Computed values

single gas-phase pair of neutral Ne and Nb atoms, lowest electronic state found, relative to the separated-atom limit by scalar-relativistic LDA (remark: not checked against measurements) → interaction potential at an internuclear distance of 1.1 Å 42.52 eV, interaction potential at an internuclear distance of 1.2 Å 28.13 eV, interaction potential at an internuclear distance of 1.3 Å 18.49 eV, interaction potential at an internuclear distance of 1.4 Å 11.81 eV, interaction potential at an internuclear distance of 1.5 Å 7.533 eV, interaction potential at an internuclear distance of 1.6 Å 4.548 eV
single gas-phase pair of neutral Ga and I atoms, lowest electronic state found, relative to the separated-atom limit by scalar-relativistic Hartree-Fock (remark: not checked against measurements) → interaction potential at an internuclear distance of 0.3 Å 9855.0 eV, interaction potential at an internuclear distance of 0.35 Å 6652.1 eV, interaction potential at an internuclear distance of 0.4 Å 4695.8 eV, interaction potential at an internuclear distance of 0.45 Å 3308.1 eV, interaction potential at an internuclear distance of 0.5 Å 2373.5 eV, interaction potential at an internuclear distance of 0.6 Å 1325.7 eV